{"compound": "the reaction CuH* → Cu* + H* on Al-terminated θ-CuAl2(001)", "method": "rev-vdW-DF2", "remark": "the surface itself rearranges", "breaking Cu-H bond distance at the TS [Å]": 2.33, "magnitude of the imaginary vibrational wavenumber at the saddle point, slab kept rigid [cm⁻¹]": 423, "net Bader charge of the adsorbate at the transition state [e]": -1.56, "zero-point vibrational energy correction to the forward reaction barrier [eV]": -0.04}